At the transition-state theory on r2SCAN+rVV10 level, the reaction O-H* + Al2Cl6 → O-Al2Cl5* + HCl (first ligand exchange) on hydroxylated α-Al₂O₃(0001) with 15.3 bridging OH per nm² (in-plane supercell area of 1.37 nm²) (remark: this method missed its lab check on barriers; a barrierless path may exist; a higher saddle may lie on the way) shows a log10 of the rate constant of crossing the barrier in s⁻¹ (from the adsorbed state, 100 °C) of -1.2, a log10 of the rate constant of crossing the barrier in s⁻¹ (from the adsorbed state, 200 °C) of 1.9, a log10 of the rate constant of crossing the barrier in s⁻¹ (from the adsorbed state, 300 °C) of 3.9 and a log10 of the rate constant of crossing the barrier in s⁻¹ (from the adsorbed state, 400 °C) of 5.3. According to r2SCAN + a Boltzmann size-effect model, MoPt2-type Pt₂W ((011)-oriented single crystal, current direction [100], completely diffuse boundary scattering at the surfaces) (remark: not checked against measurements; its bulk resistivity comes from a calculation that missed its lab check) has a thin-film resistivity at 295 K (5 nm thick) of 12.9 μΩ cm, a thin-film resistivity at 295 K (10 nm thick) of 10.8 μΩ cm and a thin-film resistivity at 295 K (20 nm thick) of 9.81 μΩ cm. According to r2SCAN on r2SCAN+rVV10 geometries, a C atom (in C6H18N3Ti; bonded to 3 H and N; C-N 1.44 Å; one of 5 alike) of the adsorbed product of the step Ti(NMe2)4 → Ti(NMe2)3* + NMe2* on bare Si(100) in the p(2×2) buckled-dimer reconstruction (adsorption density 0.85 nm⁻²) (remark: the product may have lower forms) has a Bader charge of C (ground state) of 0.37 e, a Bader charge of C (with the core hole, counting its charge) of -0.76 e, an adsorbate's gain of Bader electrons with the core hole (which overstates the charge transfer) of 0.24 and a range of the initial-state C 1s shifts over the like atoms (highest less lowest) of 0.18 eV. According to ωB97M-V/SMD//B3LYP-D4, the second intermediate in the aqueous cleavage of the Si-O bond of Si(OH)3-OB(OH)3⁻ (a cluster model of borosilicate glass) by HF with HCl (3 further explicit waters, etchant at 1 mol/L, its parts already together, associative path; at this point: adduct) has a Si-O Wiberg bond order (bond to the leaving group) of 0.73, an intrinsic atomic orbital charge on the central Si of 1.92 e, an intrinsic atomic orbital charge on the leaving O of -0.90 e and a Si-F Wiberg bond order (new bond) of 0.51.